We ran r²SCAN on InGa4P5 (#160) (+2% [0001] uniaxial strain, lateral dimensions fixed) and found that its lowest optical phonon at the zone centre (negative if imaginary) is 50.74 cm⁻¹, its mean electronic relative permittivity is 9.678 and its long-wavelength refractive index (mean over directions) is 3.111. We ran GFN1-xTB (tight binding) on Si4GeSn3 (#25) (+1.6% (010) biaxial strain, out-of-plane dimension fixed) (remark: without LO-TO splitting) and found that its highest zone-center phonon is 451 cm-1.